{"formula": "W substituting for Ti at the (113) twin boundary in C54 TiSi2", "case": "one solute atom per 0.72 nm², with a the shortest axis and c the longest", "xc": "PBEsol", "remark": "not checked against measurements", "segregation energy from a substitutional site in bulk TiSi2 (negative if bound) (most stable site) [eV]": 0.06}